First-principles data

We ran HSE06 on a Si dangling bond (backed by three Si) with added F near the interface of HfO2/SiO2 on Si(001) (0.6 Å into the Si from interface 1, the upper (001) face of Si against SiO2) (remark: one site in one model; the site was built around H, so may be tight; a lower structure may be missing; not checked against measurements) and found that its energy gained on binding F from an interstitial site 6.5 Å deep in the Si (positive if bound), with EF at the Si valence-band maximum is 2.40 eV, its fluorine binding energy relative to its interstitial position 6.5 Å into the silicon (Fermi energy at the centre of the Si band gap, positive if favourable) is 2.97 eV and its binding energy Eb vs. F_i located 6.5 Å into the Si (EF at the Si CBM, positive = bound) is 2.69 eV.